Simulation summary

SrPdPO₅ in C2/c, neutral Li at an interstitial site, simulation box of 32 atoms | HSE06 hybrid DFT | density of electronic states g(E) within roughly 0.4 eV on either side of the Fermi level: 0.077 states/eV per atom
Hf₃Te₂ in I4/mmm, Zn substitutional on Hf (10-fold site), 1/15 substitution | LDA+U+SOC | density of electronic states g(E) within roughly 0.4 eV on either side of the Fermi level: 0.598 states/eV per atom
Ca4RhPd3 in P4/mmm, neutral Pd vacancy (site 1 of 3), 32-atom cell | OFR2 | density of electronic states g(E) within roughly 0.4 eV on either side of the Fermi level: 0.377 states/eV per atom
Zr4C3O in Cmmm | HSE06 hybrid DFT | density of electronic states g(E) within roughly 0.4 eV on either side of the Fermi level: 0.207 states/eV per atom
Hf₂MnIr in P4/mmm | DFT (PBEsol) | density of electronic states g(E) within roughly 0.4 eV on either side of the Fermi level: 0.454 states/eV per atom
Zr₄N₃ in P1̄, P substitutional on N (site 1 of 2), 1/12 substitution | r2SCAN meta-GGA | density of electronic states g(E) within roughly 0.4 eV on either side of the Fermi level: 0.375 states/eV per atom
Fe₅Si₃ in Im3̄m, Mn substitutional on Fe (next to 8 Fe), x_Mn = 10% | WC | density of electronic states g(E) within roughly 0.4 eV on either side of the Fermi level: 0.540 states/eV per atom | electron spin polarization in an energy window around E_F: 41.49 % | total spin magnetic moment of the cell: 6.881 μ_B | maximum site-projected spin moment: 2.599 μ_B
CaMgCu in P4/nmm, neutral Ca-site vacancy, simulation box of 48 atoms | DFT (PBEsol) | density of electronic states g(E) within roughly 0.4 eV on either side of the Fermi level: 0.577 states/eV per atom
MgRh2Si in Fm-3m, neutral Si-on-Mg antisite, 32-atom cell | OFR2 | density of electronic states g(E) within roughly 0.4 eV on either side of the Fermi level: 0.503 states/eV per atom
CaRh₃O₄ in Pm3̄n | r2SCAN meta-GGA | density of electronic states g(E) within roughly 0.4 eV on either side of the Fermi level: 0.818 states/eV per atom
hexagonal Mn₃Sn in P6₃/mmc, Au substitutional on Sn, 1/6 substitution | HSE12s | density of electronic states g(E) within roughly 0.4 eV on either side of the Fermi level: 0.391 states/eV per atom | electron spin polarization in an energy window around E_F: -52.76 % | total spin magnetic moment of the cell: 77.15 μ_B | maximum site-projected spin moment: 4.402 μ_B
Ta₂WVS₈ in Imm2, neutral S-site vacancy (site 2 of 4), simulation box of 24 atoms | DFT-LDA | density of electronic states g(E) within roughly 0.4 eV on either side of the Fermi level: 0.541 states/eV per atom
Ba₃InO in R3̄m | DFT (PBEsol) | density of electronic states g(E) within roughly 0.4 eV on either side of the Fermi level: 0.775 states/eV per atom
Pd₆Au₅In in Immm | HSE06 hybrid DFT | density of electronic states g(E) within roughly 0.4 eV on either side of the Fermi level: 0.240 states/eV per atom
Mo₂RhCo in Pmmm | optB88-vdW | density of electronic states g(E) within roughly 0.4 eV on either side of the Fermi level: 0.822 states/eV per atom
V₄In₂CN in P3̄m1, O substitutional on N, 1/4 substitution | DFT (PBEsol) | density of electronic states g(E) within roughly 0.4 eV on either side of the Fermi level: 0.788 states/eV per atom